Within PBE+D3(BJ), SnVS4 in P3m1, #156 (-2.25% biaxial strain in the (0001) plane) is found to have a strain component in the direction normal to (0001) of 1.365 %.